crystal, space group, functional, result
ScRh2Cu, P4/mmm, r2SCAN, "intraband plasma frequency 5.07 eV; rms Fermi velocity ⟨v_F²⟩^(1/2) 3.72 ×10⁵ m/s; ρλ 8.12 ×10⁻¹⁶ Ω m²; minimum plasma frequency 4.52 eV; ωp,max 5.33 eV; best-axis ρλ 7.30 ×10⁻¹⁶ Ω m²"
potassium cerium bismuth selenide K4Ce3BiSe8, #166, r2SCAN+rVV10, volume per atom 30.8 Å³/atom
Ir2InGa, P4/mmm, r2SCAN, average Bader charge of Ir -0.88 e; average Bader charge of In 0.86 e; average Bader charge of Ga 0.89 e
Sr-Au-Sn compound SrAuSn, #62, r2SCAN, 11 component of the elastic stiffness tensor in Voigt notation 69.3 GPa; 12 component of the elastic stiffness tensor in Voigt notation 29.4 GPa; 13 component of the elastic stiffness tensor in Voigt notation 33.0 GPa; 22 component of the elastic stiffness tensor in Voigt notation 123 GPa; 23 component of the elastic stiffness tensor in Voigt notation 50.7 GPa; 33 component of the elastic stiffness tensor in Voigt notation 106 GPa
Sr2Au4GaGe3, P-4m2, r2SCAN, mean Sr Bader volume 18.8 Å³; mean Au Bader volume 25.5 Å³; mean Ga Bader volume 17.0 Å³; mean Ge Bader volume 19.1 Å³
M'-holmium tantalate, -, r2SCAN, "ratio of bulk modulus to shear modulus 2.08; longitudinal sound velocity 5.36 km/s; transverse acoustic velocity 2.90 km/s; Debye sound velocity vD 3.23 km/s; Debye temperature 420 K; κL,min 1.2 W/mK"
lithium samarium germanide Li8Sm7Ge10, #65, r2SCAN, L* value 74; CIELAB a* -1; colour coordinate b* 1; chroma in the CIE L*a*b* colour space 1
Ir2Si, Pnma, r2SCAN, imaginary part of the interband dielectric function at 0.5 eV 55; imaginary part of the interband dielectric function at 0.75 eV 45; imaginary part of the interband dielectric function at 1 eV 26; imaginary part of the interband dielectric function at 1.25 eV 29; imaginary part of the interband dielectric function at 1.5 eV 30; imaginary part of the interband dielectric function at 2 eV 25
Ba-Mg-Ga compound Ba6MgGa, #139, r2SCAN, volume per atom 52.0 Å³/atom
silver chromium protactinium oxide AgCr2PaO8, #119, r2SCAN, band gap pressure coefficient -13.8 meV/GPa; calculated volumetric deformation potential of the energy gap 1.97 eV; calculated V(∂Eg^dir/∂V) 1.17 eV; log-log slope of magnetic moment versus volume 0.17; bulk modulus under hydrostatic loading 143 GPa
thallium tin telluride Tl2Sn3Te4, #12, HSE06, "calculated smallest direct band-gap energy Eg,dir 0.79 eV; calculated Eg (with SOC) 0.00 eV"
Ba2B10O17, P-1, r2SCAN, formation enthalpy -2.77 eV atom⁻¹
Sc2W2Si2C, #12, r2SCAN, mean interband ε″ (800–2500 nm) 30
Sc-Cu-In compound Sc2CuIn, #123, r2SCAN, imaginary part of the interband dielectric function at 0.5 eV 20; imaginary part of the interband dielectric function at 0.75 eV 11; imaginary part of the interband dielectric function at 1 eV 16; imaginary part of the interband dielectric function at 1.25 eV 18; imaginary part of the interband dielectric function at 1.5 eV 21; imaginary part of the interband dielectric function at 2 eV 17
Eu(NH3)2Br2, #12, r2SCAN+rVV10, N–H nearest-neighbor distance 1.02 Å; H–Br nearest-neighbor distance 2.59 Å; Eu–N nearest-neighbor distance 2.63 Å
In(SeO3)F, P21/m, r2SCAN, crystallographic density Dx 4.80 g/cm³